crystal, space group, system, method, remark, result
amorphous In-Ga oxide (In:Ga = 3:1), -, "O atom (neighbours Ga at 1.91 Å (which has 5 O), Ga at 1.93 Å (5 O), In at 2.13 Å (5 O); 3.03 Å from the defect) at an O vacancy (charge 0; the missing O was bonded to 1 In and 2 Ga; nearest metals Ga at 2.0 Å, In at 2.0 Å, Ga at 2.7 Å, Ga at 3.2 Å and In at 3.5 Å), 1 eV broadening, energy scale calibrated to ZnO's measured peak", r²SCAN with half a core hole, such values missed their lab check; a learned potential made the glass, O K-edge absorption onset at a cross section of 0.25 Mb 531.80 eV; O K-edge XAS centroid (528–548 eV) 539.19 eV; O K-edge XANES peak energy (peak 1 of 3) 534.3 eV; O K-edge XAS peak position (peak 2 of 3) 541.0 eV; O K-edge absorption peak energy (3rd of 3 peaks) 545.9 eV
amorphous In-Ga-Zn oxide (In:Ga:Zn = 2:1:1), -, "Zn atom (bonded to 4 O; 3.19 Å from the defect) at an O vacancy holding one H (charge +1; as H on metal; the missing O was bonded to 2 Ga and 1 Zn; nearest metals Ga at 1.9 Å, Zn at 1.9 Å, Ga at 2.4 Å, Ga at 2.4 Å and Ga at 3.4 Å)", r2SCAN, "not checked against measurements; a learned potential made the glass; without the cell's charged background, about 0.2 eV higher per unit of positive charge; with the core hole its sign may differ", Zn 1s XPS binding energy shift (initial-state approximation) referenced to the mean of all Zn sites in the defect-free film 0.25 eV; initial-state zinc 1s core-electron binding energy minus that of the same atom without the defect 0.06 eV
polar orthorhombic (Pca21) HfO2 with Ni on 9.38% of the cation sites and compensating vacancies on 4.69% of the O sites, -, "stress-free, one quasi-random Hf29Ni3O61 cell, single domain, axis 1 the long one and 3 along the polarization as counted from fluorite", r²SCAN+rVV10, not checked against measurements, elastic constant C11 355 GPa; elastic constant C22 368 GPa; elastic constant C33 369 GPa; elastic constant C23 126 GPa; elastic constant C13 116 GPa; elastic constant C12 144 GPa
PO* → O* + P* on Al/Ni-terminated NiAl(110), -, -, harmonic transition-state theory on optB88-vdW//rev-vdW-DF2, the same calculation in rev-vdW-DF2 missed its lab check on barriers, "log10(k_f/s⁻¹) at 200 °C 10.8; log10(k_f/s⁻¹) at 300 °C 11.2; log10(k_f/s⁻¹) at 400 °C 11.4; log10 of the reverse rate coefficient in s⁻¹ per surface site at 300 °C, for unit coverages of the reacting species 3.5"
CsCl-type RuSi(110) with a thin melt-quenched TiN cap, -, "overlayer of 44 atoms/nm², configurational average (n = 2), 96 Å² surface supercell", r2SCAN, a learned potential made the layer, mean interatomic distance of bonded Ru–Ti pairs linking added atoms and substrate 2.93 Å; mean interatomic distance of bonded Si–N pairs linking added atoms and substrate 1.90 Å; mean interatomic distance of bonded Si–Ti pairs linking added atoms and substrate 2.79 Å
Σ13 (001) twist grain boundary in fcc Al, -, -, RPBE, not checked against measurements, "work of separation, W_sep 1.38 J/m²"
rutile GeO2, P4_2/mnm, "N_i migration, path: the lowest for long-range travel, charge -1", r2SCAN, not checked against measurements, "minimum eigenvalue of ΔP_ij = P_ij(saddle) − ⟨P_ij(ground state)⟩, averaged over orientations, P being the elastic dipole tensor (positive for expansion) -9.8 eV; intermediate principal value of the saddle-point elastic dipole tensor relative to the orientation-averaged ground state (positive = expansive) -6.5 eV; largest principal value of the saddle-point elastic dipole tensor relative to the orientationally averaged ground-state dipole tensor (positive for lattice expansion) 11.2 eV"
orthorhombic ZrSi, Cmcm, "site-exchange disorder, long-range order parameter S = 0.75, with 1 fully ordered and 0 fully disordered", PBEsol, "the lattice partly rebuilt itself on relaxing; a cell changed shape, which a film might not allow", closest Si···Si contact 2.25 Å; smallest separation between any silicon atom and its nearest zirconium neighbour 2.47 Å; closest Zr···Zr contact 2.56 Å
otherwise clean Si0.5Ge0.5(001)-2×1 with its in-plane lattice constant fixed to that of Si (strain −2.0%), -, "reaction BH2* → BH* + H* (decomposition of an adsorbed fragment; the group's H moves to a surface Si atom that is three or more bonds from its site, and its B atom bonds to a surface Si atom that is two bonds from its site) at the two atoms of one dimer (Si-BH2 and Si-H), 2.36 nm² supercell", transition-state theory on r²SCAN+rVV10, "this method missed its lab check on barriers; a state with two lone dangling bonds may have a lower, spin-polarized form; one random arrangement of the alloy; the surface rearranged as it relaxed", log10[k(400 °C)/s⁻¹] -2.3; log10[k(600 °C)/s⁻¹] 1.4; log10[k(800 °C)/s⁻¹] 3.7; log10[k(1000 °C)/s⁻¹] 5.3
"OH-terminated m-HfO2(-111) (terminal OH: 2.3 nm⁻², bridging OH: 2.3 nm⁻²)", -, "surface Hf atom (bonded to 6 O, and to N of the adsorbate; 1.8 Å below the adsorbate-free surface's top heavy atom; one of 2 alike) beside reacted Sn(NMe2)4 (turned into C8H25N4Sn (with H from the slab, on Hf and O)), coverage 0.76 × 10¹⁴ cm⁻²", r²SCAN ΔSCF on r²SCAN+rVV10 geometries, "its lab check passed, but had no case like this; other products may be lower; less sure for a transition metal in a compound", XPS chemical shift of Hf 4f7/2 from the substrate component 0.15 eV; initial-state contribution to the Hf 4f7/2 core-level shift relative to the substrate peak 0.17 eV; final-state (screening) contribution to the Hf 4f7/2 binding energy shift from the substrate line -0.02 eV
amorphous InGaZnO4 of low density (4.75 g/cm³), -, "O atom (bonded to 1 In, 1 Ga and 2 Zn; 2.41 Å from the defect) at interstitial H (charge -1; as H on metal; nearest metals In at 1.9 Å, Zn at 1.9 Å, In at 2.3 Å, Ga at 3.1 Å and In at 3.3 Å)", r2SCAN, "not checked against measurements; a learned potential made the glass; usually not the lowest form at this charge; includes a lasting rearrangement of the glass; without the cell's charged background, about 0.2 eV higher per unit of positive charge; with the core hole its sign may differ", O 1s XPS binding energy shift (initial-state approximation) referenced to the mean of all O sites in the defect-free film 0.33 eV; initial-state oxygen 1s core-electron binding energy minus that of the same atom without the defect 0.04 eV
rock-salt MgO, -, interstitial silver atom, HSE06, a lower state may be missing; this method missed its lab check, lowest stable charge state -1 e
OH-terminated α-cristobalite SiO2(101) with 4.9 single Si-OH groups per nm², -, "band of the bend of OH bonded to Hf and Si (one mode per cell) at the reacting site after the step O-HfCl3* + H2O → O-HfCl2(OH)* + HCl (earlier: HfCl4 binds at O-H and loses Cl as HCl), 1.6 nm² surface cell", rev-vdW-DF2, not checked against measurements; the product may have lower forms, "infrared intensity I_⊥ (per cell, field perpendicular to the surface plane) 230 km/mol"
bare ruthenium(0001), -, "bis(dimethylamino)dimethylsilane adsorbed, surface cell area 1.01 nm²", r²SCAN+rVV10, -, "energy of molecular adsorption, with negative values meaning bound -2.08 eV"
an isolated pair of neutral In and Hg atoms, -, "lowest electronic state found, head-on collision, by centre-of-mass energy", scalar-relativistic r²SCAN, not checked against measurements, distance of closest approach r_0 at E = 1000 eV 0.764 Å; distance of closest approach r_0 at E = 3000 eV 0.562 Å
orthorhombic ZrSi2, Cmcm, "site-exchange disorder, long-range order parameter S = 0.89, with 1 fully ordered and 0 fully disordered", r²SCAN on PBEsol geometries, -, DOS at E_F 0.25 states/(eV atom); excess energy per atom over the defect-free crystal 0.137 eV/atom
decomposition of surface-bound MoO(CH3)Cl to surface-bound Mo(CH3)Cl and oxygen adatom on Mo(110), -, -, rev-vdW-DF2, this method missed its lab check, forward activation barrier from the adsorbed reactant 0.29 eV
the gas-phase ion-pair formation e⁻ + InMe2(NSi2H6) → InMe2⁺ + NSi2H6⁻ + e⁻, -, -, ωB97M-V//ωB97X-D3(BJ), not checked against measurements, 0 K thermochemical limit for the reaction 6.55 eV
perovskite-phase SrTiO3 with 1 tungsten substituted for titanium and 1 strontium vacancy for every 4 formula units, -, "most stable configuration found, fully relaxed, P1 symmetry, pseudocubic a ≤ b ≤ c", PBEsol, "not checked against measurements; the cell is polar, so this may be a frozen ferroelectric's response; omits the quantum motion that keeps real SrTiO3 non-polar; includes local shifts around the defects", ionic polarization calculated from formal charges 18.4 μC cm⁻²
gas-phase reaction SiI3N(CH3)2 → CH3NCH2 + SiHI3, -, -, ωB97M-V//PBE0-D3(BJ), not checked against measurements, "heat of reaction, ΔH, at 298 K 165.2 kJ mol⁻¹"
gaseous TiCp(NH2)3, -, name: triamido(cyclopentadienyl)titanium, binary-encounter-Bethe (BEB) theory on Hartree-Fock orbitals with an ωB97M-V threshold, not checked against measurements; Hartree-Fock's electronic state may differ from DFT's, peak electron-impact total ionization cross section (TICS) 22.0 Å²; electron energy at the peak of the ionisation cross section 76 eV
"freestanding (010)-oriented ZrO2 thin film 6 cation layers thick, cut from the ferroelectric orthorhombic Pca2_1 phase", -, "bulk P ∥ c, clean slab", HSE06 on r²SCAN+rVV10 geometries, not checked against measurements, surface energy γ (mean of both faces) 1.75 J/m²; E − E(bulk monoclinic P21/c) 549.5 meV per cation; energy of the parent bulk crystal relative to the bulk monoclinic (P21/c) phase 62.7 meV per cation; abs(E_vac(top face) − E_vac(bottom face)) 0.00 eV
a-Si3N4 with 4.3 NH2/nm² and 4.3 NH/nm², -, "reaction [C2H2N3]* + HfCl4 → Cl* + [C2H2N3]HfCl3 at a full inhibitor layer of 1,2,4-triazole (bound by triazole + NH2* → C2H2N3* + NH3; 3.4 per nm²), less one molecule per cell,, 1.16 nm² slab cell, gas phase at 10 Pa", transition-state theory on r²SCAN+rVV10, "not checked against measurements; from a constrained structure, not a true saddle; its edge-sharing tetrahedra may be unusually reactive; one patch of a glass that a learned potential made; the slab has a lower form; with estimated vibrations", "lg(r_net / s⁻¹) per site, competing pathways excluded, T = 150 °C -14.9; lg(r_net / s⁻¹) per site, competing pathways excluded, T = 250 °C -9.5; lg(r_net / s⁻¹) per site, competing pathways excluded, T = 350 °C -5.9"
"H + SiH(CH3)3 → H2 + SiH(CH2)(CH3)2 (abstraction, gas phase)", -, -, ωB97X-D3(BJ), -, change in entropy from reactants to products at 298 K and 1 bar 34.4 J/(mol K); ZPE contribution to the enthalpy of reaction -9.9 kJ mol⁻¹
cubic GaP, -, "phosphorus vacancy, q = +2, S = 1/2, approximately C_3v symmetry", HSE06, this charge is never the stable one, total net spin on gallium atoms 0.78 electrons; total net spin on phosphorus atoms 0.21 electrons
wurtzite AlN co-doped with B (4.17% of cation sites) and La (4.17% of cation sites), -, "unstressed single-domain crystal, disorder represented by a single Al44B2La2N48 quasirandom cell", r2SCAN, not checked against measurements, elastic constant C11 368 GPa; elastic constant C12 137 GPa; elastic constant C13 109 GPa; elastic constant C33 365 GPa; elastic constant C44 109 GPa
"wurtzite AlN doped with Si (18.8% of cation sites), charge-compensated by cation vacancies (6.25% of cation sites)", -, "unstressed single-domain crystal, disorder represented by a single Al36Si9N48 quasirandom cell", r2SCAN, the same calculation in r2SCAN+rVV10 missed its lab check, "d33 5.3 pm/V; d31 -2.2 pm/V; d15 -2.5 pm/V; effective piezoelectric coefficient d33,f of a clamped film along c 4.15 pm/V"
"H-containing amorphous SiBCN (8 at.% H, simulated as Si28B24N54C8H10)", -, "one N2 molecule, min.-energy site, 1 cell, d(center–nearest atom) = 3.06 Å in pristine glass, min. contact d(N···H) = 2.64 Å", r²SCAN+rVV10, "not checked against measurements; the glass is a bond-switching model; for the intact gas, which may also react with the glass", "insertion energy (from the gas phase, negative when bound) -0.38 eV; ZPE correction to E_sol 0.02 eV"
Si2H3⁻(g) → SiHSiH⁻(g) + H(g), -, parent molecule: disilenyl radical, ωB97M-V//ωB97X-D3(BJ), not checked against measurements, dissociation energy (T = 0 K) 3.37 eV
zircon (ZrSiO4), -, "yttrium at the zirconium position, lowest-energy structure taken separately for each charge", HSEsol, not checked against measurements, transition level ε(0/-) measured from the VBM 0.23 eV; pressure derivative of the (0/-1) level position above the valence-band maximum -4 meV/GPa; ∂(E_CBM − ε(0/-1))/∂P 30 meV/GPa
"Si-doped InP (F-43m, 6.1×10²⁰ cm⁻³, 3.12% of P sites substituted)", -, "ordered neutral dopants, lattice constants fixed at pristine r2SCAN+rVV10 values", r2SCAN, the same calculation in HSE06 missed its lab check, "change in m_opt with SOC relative to without SOC (undoped host, RBA, matched hole density) 7 %"
gas-phase dissociation Mg(OH)(OEt) → Mg(OEt) + OH, -, -, B2GP-PLYP-D3(BJ)//ωB97X-D3(BJ), not checked against measurements, bond dissociation energy (BDE) at 0 K 4.59 eV